First-principles data

Q: What does OFR2 give for Hf<sub>3</sub>Ti<sub>5</sub>Si<sub>8</sub> (space group Pm) (remark: doubtful: it includes the strain energy of another functional's geometry)?
A: The E<sub>form</sub> is -0.77 eV atom⁻¹.